{"formula": "gas-phase dissociation In(MeCp)Me → In(MeCp) + CH3", "xc": "ωB97M-V//ωB97X-D3(BJ)", "remark": "not checked against measurements", "dissociation energy at 0 K [eV]": 0.26}
{"formula": "InF₂ + Br channel of gas-phase InF₂Br dissociation", "xc": "CCSD(T)//ωB97X-D3(BJ)", "remark": "not checked against measurements", "dissociation energy at 0 K [eV]": 3.15}
{"formula": "reaction SiCl₂(CO)(g) → SiCl₂(g) + CO(g)", "xc": "r2SCAN-D4//ωB97X-D3(BJ)", "remark": "not checked against measurements", "dissociation energy at 0 K [eV]": 0.08}
{"formula": "the gas-phase dissociation WF4Cl → WF3Cl + F", "xc": "ωB97M-V//ωB97X-D3(BJ)", "remark": "not checked against measurements; a ground state's spin is unsure", "dissociation energy at 0 K [eV]": 4.78}